Calculated properties

r2SCAN+rVV10 predicts that a (10-11)-oriented surface of La2EuO3 (No. 164) has a work function Φ of 2.84 eV.
r2SCAN gives a (10-10)-oriented surface of LiCaAlF6 (No. 163) a surface formation energy of 0.63 J m⁻².
r2SCAN gives La2InTe (No. 123) an E_form of -1.10 eV per atom.
r2SCAN predicts that a (110)-oriented surface of Mg15PdS16 (No. 229) has a surface formation energy of 0.78 J m⁻².
r2SCAN predicts that Ba24W7O42(SO6) (No. 225) has a total magnetic moment per atom of 0.00 Bohr magnetons per atom.
r2SCAN predicts that a (10-10)-oriented surface of RhCu2 (No. 164) has a work function Φ of 4.65 eV.
r2SCAN predicts that PbMgO3 (No. 148) has a ρ_calc of 7.61 g/cm3, a ΔE vs. competing phases of 21 meV per atom and a cohesive energy of the solid of 4.38 eV per atom.
LDA predicts that the (010) surface of Nb5Ge (Cmmm) has a surface formation energy of 2.01 J m⁻².